r2SCAN+rVV10 shifted to the HSE06 gap run on As2 Ba1 Na3 (Immm) finished: long-wavelength limit of the optical refractive index n∞ = 2.80, clamped-ion dielectric permittivity ε(∞) = 7.84, RI at 589 nm = 3.32, birefringence in the long-wavelength limit = 0.188, Δn(589 nm) = 0.669, optical absorption edge at 1 μm⁻¹ (direct transitions only) = 1.54 eV
r²SCAN run on Hf1 Ir1 Sc1 (Pnma) finished: number of electrons in occupied 3d states per Sc atom = 1.7, mean energy of the filled scandium 3d states measured from the Fermi level = -1.97 eV, number of electrons in occupied 5d states per Hf atom = 3.1, mean energy of the filled hafnium 5d states measured from the Fermi level = -2.38 eV, number of electrons in occupied 5d states per Ir atom = 8.0, mean energy of the filled iridium 5d states measured from the Fermi level = -3.11 eV
r2SCAN+rVV10 run on Bi1 Ni2 Te3 (C2/m) finished: volume-normalised absorption cross-section of a small spherical particle in water over 400–700 nm = 18 μm²/μm³, volume-normalised absorption cross-section of a small spherical particle in water over 700–1350 nm = 4.4 μm²/μm³
r²SCAN run on La3Pt4Zn7 (C2/m) finished: formation energy from the elements = -0.78 eV per atom
r2SCAN+rVV10 run on K2Ni3Te4 (Fmmm) finished: mean atomic volume = 26.9 A^3/atom
r2SCAN+U run on Fe2 O14 P4 Sr1 (P-1) finished: density-of-states mass of conduction electrons = 13 m0, effective density of states at the conduction band edge at room temperature = 1.1e+21 cm⁻³, energy separation to the next conduction band of the same spin = 0.05 eV, absolute energy difference between the majority- and minority-spin conduction band edges = 0.15 eV, effective mass of holes = 6.6 m0, density of states effective mass of holes = 5.4 m0
r²SCAN run on Fe2 Ni3 Pd3 (Pmmm) finished: site-projected magnetic moment of Fe = 3.39 Bohr magnetons
r²SCAN run on Mn1 Zn11 Zr1 (C2/m) finished: rigidity modulus = 60.5 GPa, Young's modulus (Y) = 152 GPa, Poisson coefficient = 0.26, calculated density = 7.52 g/cm^3, bulk modulus = 103 GPa, universal anisotropy index A^U = 0.57
r²SCAN run on Ga1 Pd1 Pt1 Ti1 (F-43m) finished: density of states at the Fermi level with spin-orbit coupling = 0.71 per eV per atom
r²SCAN run on Ag1 Ca1 Sn2 (P4/mmm) finished: ⟨V_Bader⟩(Ca) = 13.7 Å3, ⟨V_Bader⟩(Ag) = 23.9 Å3, ⟨V_Bader⟩(Sn) = 29.4 Å3
r²SCAN run on Al1 Ge1 Mn1 (Amm2) finished: density of states at the Fermi energy = 0.26 per eV per atom
r²SCAN run on Ge2 Ni1 Pd1 Sr1 (I-4m2) finished: elastic stiffness constant C11 = 151 GPa, elastic stiffness constant C12 = 40.2 GPa, elastic stiffness constant C13 = 59.1 GPa, elastic stiffness constant C33 = 106 GPa, elastic stiffness constant C44 = 42.2 GPa, elastic stiffness constant C66 = 26.6 GPa